Calculations on Co7 Nb2 in C2/m with r2SCAN meta-GGA (remark: doubtful) yield a DOS near E_F (about ±0.2 eV) of 1.004 states/eV per atom, a spin polarization near E_F of -45.30 %, a Voigt–Reuss–Hill shear modulus of 76.01 GPa, an E_Hill of 202.2 GPa, a largest local spin magnetic moment μ_spin of 1.791 μ_B and a ν_VRH of 0.330.
With HSE06 hybrid DFT, we obtain for a (100)-oriented Cd5 S3 Se1 Te1 surface in Imm2 (4.3 Å film) an electron affinity χ of 3.41 eV.
With r2SCAN+rVV10, we obtain for a silicon substitutional on phosphorus (SiP) (site 2 of 2) in O8 P2 W1 in C2/m (1 in 8) a net spin magnetic moment per cell of 1 μ_B and a largest local spin magnetic moment μ_spin of 0.431 μ_B.
Calculations on an arsenic substitutional on selenium (AsSe) in S4 Se3 Zn7 in R3 (1 in 6) with AM05 yield a calculated largest gap near E_F of 1.525 eV and a calculated E_LUMO − E_HOMO of 0.000 eV.